Simulation summary

Q: What does r²SCAN+rVV10 give for ordered W0.5Mo0.5Se2 (P-6m2, no. 187)?
A: The ΔEf is -0.68 eV per atom.

Q: What does G0W0 from r²SCAN give for Na3OF (Pnma, no. 62)?
A: The theoretical minimum direct band gap (G0W0+SOC) is 4.71 eV and the theoretical energy difference between the lowest direct and fundamental quasiparticle gaps (G₀W₀ including spin–orbit coupling) is 0.00 eV.

Task: estimate the DFT-r2SCAN result for LaAg2In (Fm-3m).
Answer: bulk modulus 72 GPa

Q: What does DFT-HSE06 give for CaPbO3 (R3c)?
A: The cell volume per atom is 14.0 Å³ per atom.